Calculated properties

According to r²SCAN, the hafnium platinum germanide Hf4PtGe (P4/mcc) has a mean Bader charge (Hf) of 0.92 e, a mean Bader charge (Pt) of -2.03 e and a mean Bader charge (Ge) of -1.66 e.
At the r2SCAN+U shifted to the HSE06 gap level, the potassium lithium iron chloride K2LiFeCl6 (Fm-3m) shows an onset of direct absorption at 10 per μm of 3.40 eV, a direct absorption at 589 nm of 0.00 per μm and an efficiency of an ideal solar cell 0.5 μm thick by direct absorption of 3.5 %.